Calculated properties

Crystal; Functional; Minimum adsorbate–surface Br–Al distance [Å]; Minimum adsorbate–surface Cl–Al distance [Å]; Aluminum–bromine bond length in the adsorbate [Å]; Length of the longest Al-C bond within the adsorbed species [Å]; Aluminum–chlorine bond length in the adsorbate [Å]
Al(CH3)2BrCl(ads) on Al3Ti(110) with Al termination; rev-vdW-DF2; 2.59; 2.42; 2.49; 1.96; 2.32